{"formula": "amorphous ternary oxide containing gallium and zinc in a mole ratio of 5 to 1", "case": "Ga atom (bonded to 5 O at 1.88 to 2.04 Å), defect-free, quenched sample 3", "xc": "LAK on r2SCAN geometries", "remark": "such values missed their lab check; a learned potential made the glass", "⁷¹Ga quadrupolar coupling constant C_Q [MHz]": -12.7}